At the rVV10 level, C4H6N2Se2Ge (space group Pmmn) (remark: doubtful: it relaxed to a cell whose proportions differ from the given one's by over 8%; without LO-TO splitting) shows a highest zone-center phonon frequency of 3082 cm-1.